First-principles data

Q: What does hybrid DFT (HSE06) give for interstitial F in amorphous In-Ga oxide (In:Ga = 2:1) (mean over sites) (remark: a learned potential made the glass; not checked against measurements; a lower hop is often missed; one hop doesn't show how mobile it is)?
A: The lowest energy barrier for one F jump between sites at charge state -1 is 0.96 eV.

Task: estimate the ωB97M-V/SMD//B3LYP-D4 result for the third transition state in the aqueous cleavage of the Si-O bond of Si(CH3)(OH)2-OSi(OH)3 (a cluster model of a low-k organosilicate) by HF2⁻ with NH4⁺ (3 further explicit waters, etchant at 1 mol/L, its parts already together, associative path; at this point: H transfer).
Answer: Wiberg bond index of the Si–O bond to the leaving group 0.40, IAO charge on the central Si atom 1.83 e and IAO atomic charge on the departing O atom -0.93 e

Task: estimate the DD-PBE0 on HSE06 geometries result for a Ca-on-Al substitution (CaAl) in alpha-aluminum oxide (R3̄c) (charge +1, spin 1, about C1 symmetry, nucleus: Al with 6 O at 1.80 to 2.12 Å, 2.12 Å from the atom with the most spin) (remark: the isotropic part lacks core polarization).
Answer: isotropic component of the aluminum-27 hyperfine interaction -14.1 MHz and b(²⁷Al) = (A∥ − A_iso)/2 0.36 MHz

Q: What does harmonic transition-state theory on r²SCAN+rVV10//rev-vdW-DF2 give for the reaction Ir(cod)(Cp)* → Ir(cyclo[CCH2CH2CHCHCH2CH2CH])(Cp)* + H* on Ir(211) precovered with 5.5 H per nm² (1.82 nm² cell, cod: 1,5-cyclooctadiene) (remark: the same calculation in rev-vdW-DF2 missed its lab check on clean surfaces' barriers; an adsorbate's ring lies on the surface, and has nearly left its metal; the barrier may be far too high, as the path may not begin at the reactant's lowest pose; may be too fast, as any rise to the separated fragments isn't counted)?
A: The log10(kf/s⁻¹) at 200 °C is 7.5, the log10(kf/s⁻¹) at 300 °C is 8.4 and the log10(kf/s⁻¹) at 400 °C is 9.0.

Task: estimate the DFT (r2SCAN) result for S migration by the interstitial mechanism in ZrSi2 (Cmcm) (at rest S takes a site of Si and pushes that atom out, at the highest saddle for diffusion within the (010) plane, S next to 4 Si and 3 Zr, host Si displaced off the lattice sites).
Answer: q_Bader(S) -1.17 e and V_Bader(S) 19.1 Å3

Q: What does r²SCAN molecular dynamics give for one impact of a neutral 25 eV Ar atom on α-cristobalite SiO₂(101) surface with 4.9 F atoms per nm² (at normal incidence onto a 0 K slab, aimed 0.1 Å from the highest Si, flight line 0.72 Å from F (height 1.3 Å above the top) and 0.10 Å from Si (depth 0.1 Å below the top)) (remark: one trajectory, not a mean)?
A: The max. Ar depth relative to the highest host atom (positive below, negative above) is -1.26 Å, the closest-approach distance r_min of the projectile to any fluorine atom is 1.62 Å, the closest-approach distance r_min of the projectile to any oxygen atom is 1.95 Å, the closest-approach distance r_min of the projectile to any silicon atom is 2.11 Å, the maximum recoil energy Er,max of Si slab atoms is 2.32 eV and the maximum recoil energy Er,max of O slab atoms is 2.03 eV.

Q: What does HSE06 (partly with r²SCAN force constants) + T-matrix and Boltzmann transport give for a Nb-on-Ga substitution (NbGa) in monoclinic gallium(III) oxide (on the octahedral Ga site, q = +1, 1 unpaired e⁻, free-carrier scattering neglected, Nd = 1×10²⁰ cm⁻³) (remark: the same calculation in r2SCAN missed its lab check on dopants that give free carriers; the defect's scattering is probably a little low; leaves out scattering by the defect's spin or reorientation; the longest shear waves are probably too slow)?
A: The average defect scattering rate of 1 THz phonons from the force-constant difference alone is 0.073 ns⁻¹.

Q: What does r²SCAN+rVV10 give for the reaction Si-H + HBr → Si-Br + H2 of one molecule with one Si-H bond in hydrogenated amorphous silicon carbonitride (SiCN:H) with 21% H (modelled as Si46N32C26H28) (at one 1.49 Å bond picked for a low transition state, with the attacked Si bonded to H at 1.49, N at 1.81, C at 1.94 and C at 2.13 Å, and the leaving H to 1 Si, with the molecule beside it, before it reacts) (remark: the glass is a bond-switching model)?
A: The leaving-group distance d(Si–H_lg) at the attacked Si is 1.48 Å, the distance of the molecule's bromine atom from the attacked silicon atom is 3.88 Å, the distance between the attacking molecule's bromine and the transferring hydrogen is 1.46 Å and the H(leaving)–H(transferred) distance is 2.19 Å.

Task: estimate the DFT (r2SCAN) result for a Ga atom (with a share of the trapped electrons; neighbours O at 1.89, 1.91 and 1.92 Å; nearest metal Ga at 2.44 Å; 4.76 Å from the defect) at interstitial H (charge -1; as a hydroxyl; nearest metals Ga at 2.2 Å, In at 2.6 Å, Ga at 2.8 Å, Ga at 2.8 Å and Ga at 3.1 Å) in a-InGaO (In:Ga = 1:5) (remark: not checked against measurements; a learned potential made the glass; metals trap two of the electrons, and in HSE06 such forms are almost never as stable as charge +1; includes a lasting rearrangement of the glass; without the cell's charged background, about 0.2 eV higher per unit of positive charge; with the core hole its sign may differ).
Answer: Ga 1s BE shift (initial state only) vs. mean Ga BE of the defect-free film -0.38 eV and Ga 1s BE shift (initial state only, same atom, defective minus pristine) -0.41 eV

Task: estimate the DFT (r2SCAN) result for the Hf site occupied by Si in a stack of amorphous HfO₂ between two TiN(001) contacts (distance 3.1 Å to the electrode's outer plane (interface 1), inside amorphous HfO₂, coordinated by 1 N + 5 O, areal density 8.6×10¹³ cm⁻²) (remark: one site in one model; the defect moves or rebonds away from this site).
Answer: number of electrons transferred from the defect to the electrode (Bader) -0.08, nearest-neighbour distance of the Si atom (Si–O) 1.630 Å and net Bader charge of the Si atom 3.32 e

Q: What does r²SCAN+rVV10//rev-vdW-DF2 give for the splitting of surface-bound N₂O into surface-bound NO and one N adatom on Mo(110) with C6H5C2H5 preadsorbed at an areal density of 1.7 nm⁻² (1.75 nm² cell, PhEt: ethylbenzene) (remark: not checked against measurements; it may split as it lands; the search may have missed a lower arrangement of the layer)?
A: The reaction energy with each species adsorbed separately is -2.31 eV.

Q: What does HSE06 on r²SCAN geometries give for Fd-3m diamond doped to a level of 2.8×10²¹/cm³ by replacing 1.56% of its C with Te (neutral dopants in a periodic supercell, lattice constants fixed at the undoped r2SCAN values, 3m site symmetry, without SOC) (remark: not checked against measurements; another form is close in energy, and other methods may prefer it)?
A: The energy shift upon doping of the lowest component of the split valence band maximum is 0.083 eV, the SW of the lowest VBM sublevel is 59 %, the change in energy with doping of the next-to-lowest level arising from valence band edge splitting is 0.144 eV and the weight of the second-lowest split VBM level in the spectral function is 30 %.

Task: estimate the LAK on r²SCAN geometries result for an O atom (bonded to 1 In and 3 Zn; 3.53 Å from the defect) at an O vacancy holding one H (charge -1; as H on metal; the missing O was bonded to 1 In and 2 Zn; nearest metals Zn at 1.6 Å, Zn at 1.8 Å, In at 1.8 Å, In at 2.8 Å and Zn at 2.8 Å) in amorphous In-Ga-Zn oxide (In:Ga:Zn = 1:1:4) (remark: such values missed their lab check; a learned potential made the glass; metals trap two of the electrons, and in HSE06 such forms are almost never as stable as charge +1; the sign means little, as η is near 1).
Answer: NQCC C_Q for ¹⁷O -2.13 MHz

Task: estimate the DD-r²SCAN result for Mg on Zr's site next to Nb on Zr's site in monoclinic ZrO2 (P21/c) (in its lowest form at each charge) (remark: the pair may not be bound; the supercell may bias an open shell's anisotropy; not checked against measurements).
Answer: lowest eigenvalue of the elastic dipole tensor in charge state -3, with the Fermi level at the VBM (positive for lattice expansion) -1.7 eV, intermediate principal value of the force dipole tensor (elastic dipole, positive for dilation of the crystal) in the -3 charge state, EF at the valence band top 1.3 eV and elastic dipole tensor, max. principal value (q = -3, EF at VBM, > 0 for expansion) 13.3 eV

Q: What does optB88-vdW//rev-vdW-DF2 give for the surface step Al(C₂H₅)* + H* → Al* + C₂H₆* on the Al/Ru-terminated RuAl(110) surface (remark: this method puts whole depositions too far uphill)?
A: The reaction energy with each species adsorbed separately is 0.29 eV.

Q: What does DFT (PBEsol) give for C in an interstitial position (Cᵢ) in RhSi (rhodium silicide) (P2₁3) (remark: not checked against measurements)?
A: The E_f − E_f,min for C sites, Si-rich limit bounded by zero native defect formation energy is 0.37 eV.

Task: estimate the LAK on r²SCAN geometries result for an O atom (bonded to 4 Zn; 3.69 Å from the defect) at interstitial H (charge +1; as a hydroxyl; nearest metals Ga at 2.5 Å, Zn at 2.6 Å, Zn at 2.9 Å, Zn at 2.9 Å and Zn at 3.0 Å) in amorphous Ga-Zn oxide (Ga:Zn = 1:5) (remark: such values missed their lab check; a learned potential made the glass; the sign means little, as η is near 1).
Answer: NQCC C_Q for ¹⁷O 2.02 MHz

Q: What does hybrid DFT (HSE06) give for a Zr-on-Hf substitution (ZrHf) in ferroelectric orthorhombic hafnia (charge -1, spin 1/2, about C1 symmetry, nucleus: O with 3 Hf at 2.12 to 2.24 Å and 1 Zr at 2.22 Å, 2.22 Å from the atom with the most spin) (remark: the electron may be partly the host's own)?
A: The ¹⁷O Fermi contact term is -5.37 MHz, the ¹⁷O anisotropic HFCC A_aniso (A∥ = A_iso + 2A_aniso) is -5.45 MHz, the ¹⁷O CQ is 1.26 MHz, the asymmetry parameter of the electric-field-gradient (EFG) tensor is 0.81, the N↑ − N↓ in the atom's Voronoi cell is 0.069 electrons and the integrated s spin density inside the atomic PAW sphere is 0.001 electrons.

Task: estimate the PBEsol on HSE06 geometries result for the complex formed by a Si-on-As substitution and a Si-on-As substitution (SiAs–SiAs) in GaAs (gallium arsenide) (charge -1, spin 1/2, about C2v symmetry, nucleus: Ga with 2 Si at 2.43 to 2.44 Å and 2 As at 2.46 Å, 2.43 Å from the atom with the most spin) (remark: probably depends on the cell's size).
Answer: N↑ − N↓ in the atom's Voronoi cell 0.057 electrons

Q: What does harmonic transition-state theory on r²SCAN+rVV10//rev-vdW-DF2 give for the reaction Cu(CF3C(O)CC(CF3)O)(cod)* → Cu(cod)* + CF3C(O)CC(CF3)O* on Cu(111) (cod: 1,5-cyclooctadiene) (remark: the same calculation in rev-vdW-DF2 missed its lab check on barriers; no saddle, as the path falls straight to the products)?
A: The log10(kf/s⁻¹) at 200 °C is 13.0, the log10(kf/s⁻¹) at 300 °C is 13.1 and the log10(kf/s⁻¹) at 400 °C is 13.1.

Task: estimate the DFT (r2SCAN) result for an O atom (bonded to 1 In and 3 Zn; 3.66 Å from the defect) at interstitial H (charge +1; as a hydroxyl; nearest metals Zn at 2.4 Å, Zn at 2.4 Å, Zn at 2.5 Å, Zn at 2.6 Å and In at 2.6 Å) in a-InZnO (In:Zn = 1:2) (remark: not checked against measurements; a learned potential made the glass; without the cell's charged background, about 0.2 eV higher per unit of positive charge; with the core hole its sign may differ).
Answer: O 1s BE shift (initial state only) vs. mean O BE of the defect-free film 0.44 eV and O 1s BE shift (initial state only, same atom, defective minus pristine) 0.08 eV

Q: What does PBEsol on HSE06 geometries give for the complex formed by a F-on-C substitution and a Mg-on-Si substitution (FC–MgSi) in 4H-silicon carbide (P6₃mc) (4H polytype, charge 0, spin 1/2, on the hexagonal site of C and the quasi-cubic site of Si, about C1 symmetry, nucleus: Si with 4 C at 1.87 to 1.89 Å, 2.92 Å from the atom with the most spin) (remark: this charge is never the stable one)?
A: The N↑ − N↓ in the atom's Voronoi cell is 0.022 electrons.

Q: What does DFT (r2SCAN) give for an O atom (bonded to 3 In and 1 Ga; to 2 In and 1 Ga without the defect; 2.95 Å from the defect) at an O vacancy holding one H (charge -1; as H on metal; the missing O was bonded to 3 In and 1 Ga; nearest metals Ga at 1.7 Å, In at 1.9 Å, In at 2.4 Å, In at 2.5 Å and In at 3.6 Å) in a-InGaO (In:Ga = 3:1) (remark: not checked against measurements; a learned potential made the glass; it may ionize in a larger cell; metals trap two of the electrons, and in HSE06 such forms are almost never as stable as charge +1; without the cell's charged background, about 0.2 eV higher per unit of positive charge; with the core hole its sign may differ)?
A: The O 1s BE shift (initial state only) vs. mean O BE of the defect-free film is 0.24 eV and the O 1s BE shift (initial state only, same atom, defective minus pristine) is 0.02 eV.

Task: estimate the r²SCAN with semicore states result for a Ga atom (bonded to 5 O at 1.83 to 2.28 Å) in amorphous multicomponent oxide with In, Ga and Zn cations in a mole ratio of 1:2:1 (melt-quench model no. 7, without defects) (remark: such values missed their lab check; a learned potential made the glass).
Answer: NQCC C_Q for Ga-71 17.1 MHz